La substituting for Y in MgY2Ag5 (I4/mmm) (1 in 8) was studied in DFT-PBEsol, where its unit-cell edge length a equals 4.917 Å, its unit-cell parameter c equals 13.46 Å, its mean dopant-site bond length (CN = 14) equals 3.299 Å and its volume change per atom equals 1.018 %.
A (11-20)-oriented slab of Al2 As2 In1 N1 (about 8 Å thick (on the ordered crystal's own axes), with Sb for the outermost As) was studied in TASK, where its computed electronic band gap equals 1.9 eV.
InGa6AlN8 (F-43m) was studied in DD-r2SCANH, where its computed largest energy gap near the Fermi level equals 2.977 eV and its computed E_LUMO − E_HOMO equals 2.977 eV.
Within DFT-r2SCAN, Cu4 Ga1 Pt1 (10-10) (P-3m1) (3.6 Å film) is found to have an E_vac − EF of 4.5 eV.
A (100)-oriented slab of B2 Ta2 W1 (about 12 Å thick (on the ordered crystal's own axes), with Nb for the outermost Ta) was studied in DFT-PBEsol, where its DOS within ~0.2 eV of EF equals 0.515 states/eV per atom.
Within r2SCAN+SOC, a neutral Al vacancy (4-fold site) in Sr2AuZn4Al3 (P-4m2) (40-atom cell, from the pure elements) is found to have a defect formation energy of 1.1 eV.
CdSiPAs (Cc) was studied in DFT-PBEsol, where its atomic volume equals 22 A^3/atom.
An atomically thin sheet of Mn1 Ni1 S1 Te1 (R3m) (2 layers) was studied in rVV10, where its net spin moment equals 0.8 μB per atom.